First-principles data

Crystal; Symmetry; Case; Functional; Remark; Result
Mg2AlNb6C3; No. 8; -; r2SCAN+SOC; -; cell volume per atom 15.4 Å3/atom
iron digermanide; No. 140; Cr_Fe, on 1 of 8 sublattice sites; PBEsol; -; "a-axis lattice constant 5.830 Å; c 4.875 Å; doped-site bond distance d_avg, averaged over the 10 nearest neighbours 2.504 Å; atomic volume change ΔΩ/Ω0 0.728 %"
rock-salt SnSe; Fm-3m; Mo substituting for Sn, 1 in 16; PBEsol; doubtful; energy of substitution 2.27 eV
B2 LaTl; -; (110) face, slab thickness = 11.1 Å; HSE06; doubtful: it includes the strain energy of another functional's geometry; surface energy 0.77 J/m^2
L1₂-ordered Pt3Ag; -; Nb_Pt, on 1 of 24 sublattice sites; optB88-vdW; -; N(E) within ~0.4 eV of EF 0.771 states/eV per atom
Co2GaGe; No. 225; -; PBEsol+DMFT; -; calculated bandgap 0.00 eV
Mg2ScPd3; No. 123; H_i (q = 0), supercell size: 24 atoms; r2SCAN+SOC; -; N(E) within ~0.4 eV of EF 0.409 states/eV per atom
ordered AuBr0.5I0.5; No. 101; sheet, 2 monolayers; HISS; doubtful; E_vac − E_CBM 2.65 eV
CaMnReO8; No. 8; -; HSE06+D3(BJ); doubtful: it includes the strain energy of another functional's geometry; ΔE_mix vs. P-3m1 CaMn2O8 and P-3m1 CaRe2O8 -2.204 meV/atom
LaY2In; No. 119; (100) face, slab thickness = 4.8 Å; MACE-MPA-0 (machine-learned potential); -; surface energy 0.75 J/m^2
LiH3O2; No. 12; V_H (q = 0) (site 2 of 2), supercell size: 48 atoms; PBEsol+SOC; -; "net spin magnetic moment per cell 1 μ_B; maximum local spin moment 0.502 μ_B; largest magnitude of the atomic orbital moment μL 0.002 μ_B"
BaPt3; No. 12; V_Pt (q = 0) (site 3 of 3), 36-atom host supercell, Pt-rich regime; MACE-MPA-0 (machine-learned potential); -; defect formation energy 1.53 eV
Au2Cu2Sn; P4/mbm; -; PET-OMat-S (machine-learned potential); -; cell volume per atom 17.0 Å3/atom
Ba3TaSn2O9; P4/mmm; -; rMS-RPBEl; -; N(E) within ~0.4 eV of EF 0.108 states/eV per atom
Fe5Co2Pt2Ni; No. 99; -; PBEsol; -; "c13 187.2 GPa; c33 292.3 GPa; c44 131.3 GPa; maximum local spin moment 2.878 μ_B; νH 0.307; longitudinal wave speed cL in a polycrystal 5.461 km/s"
Ga6AlSb7; No. 44; Ge_Ga (site 2 of 3), on 1 of 12 sublattice sites; r2SCAN+D3(BJ)-ATM; doubtful; energy of substitution 1.26 eV
Nb4Ir3Rh; No. 47; V_Ir (q = 0) (next to 2 Ir, 8 Nb and 2 Rh), pure-element reservoirs, 32-atom supercell; PBEsol; -; defect formation energy 3.42 eV
Li2AgMnCl6; P1; -; r2SCAN; -; maximum local spin moment 3.878 μ_B
V6RuPd; Pm-3; -; PBEsol; -; N(E) within ~0.4 eV of EF 0.953 states/eV per atom
strontium fluorotitanate; No. 225; -; PBEsol; -; formation energy -3.66 eV atom⁻¹
Nb2Mo16C9; No. 8; distant pair; HSE06; doubtful: it includes the strain energy of another functional's geometry; pair interaction energy (negative = attractive) 0.007 eV
BaLaAgS3; No. 12; V_Ag (q = 0), pure-element reservoirs, 36-atom supercell; r2SCAN; -; defect formation energy 1.00 eV
CdHg2S2Se; No. 36; (010) face, slab thickness = 3.6 Å; PBEsol; -; surface energy 0.20 J/m^2
TiMoS2Se2; No. 156; -; r2SCAN+D3(BJ); -; N(E) within ~0.4 eV of EF 0.265 states/eV per atom
NiCu2In; No. 123; Ni_Cu (q = 0), supercell size: 32 atoms; r2SCAN; -; N(E) within ~0.4 eV of EF 0.435 states/eV per atom
V3Cr5; No. 123; -; r2SCAN+rVV10; -; formation energy 0.06 eV atom⁻¹
Zr3AlN; No. 63; Pb_Zr (14-fold site), 5.56% Pb doping; optB88-vdW; -; N(E) within ~0.4 eV of EF 0.619 states/eV per atom
Ca2ZrO4; Pbam; (100) surface, 5.7 Å film; PBEsol; -; IP 5.12 eV
ordered Zn0.25Mg0.75S; No. 42; -; SG4; -; cell volume per atom 21.6 Å3/atom
CaNi2P4; No. 70; (100) face, slab thickness = 6.4 Å; LDA; doubtful: it includes the strain energy of another functional's geometry; surface energy 1.10 J/m^2
MgVRu2; No. 123; (110) face, slab thickness = 6.3 Å; optB88-vdW; doubtful: it includes the strain energy of another functional's geometry; surface energy 2.43 J/m^2
Cu6InO8; Fm-3m; -; PBEsol; -; N(E) within ~0.4 eV of EF 0.448 states/eV per atom